Computed values

At the PBEsol level, K₂TiO₃ (Imm2) shows a lowest zone-centre optic mode frequency (negative when imaginary) of 117.1 cm⁻¹, a mean electronic dielectric constant ε∞ of 3.456, a directionally averaged lattice thermal conductivity κL at 300 K of 4.063 W/mK, a directionally averaged lattice thermal conductivity at 300 K without isotope scattering of 4.075 W/mK and a polarization-averaged long-wavelength refractive index of 1.859. According to r2SCAN, Mg₅SSeTe₃ (R3m) (uniaxially strained by -0.8% along [0001]) has a lowest zone-centre optic mode frequency (negative when imaginary) of 29.44 cm⁻¹, a mean electronic dielectric constant ε∞ of 4.669, a polarization-averaged long-wavelength refractive index of 2.161 and a signed birefringence (nε − nω) of -0.011. According to PBEsol, IrGa₂ (Immm) has a lowest zone-centre optic mode frequency (negative when imaginary) of 110.8 cm⁻¹, an electron-phonon coupling constant λ of 0.608 and a conduction-electron mean free path at 300 K of 7.701 nm. According to PET-MAD-S 1.6 (machine-learned potential), Pb3GeSe4 (R-3m) has a lowest zone-centre optic mode frequency (negative when imaginary) of -57.41 cm⁻¹.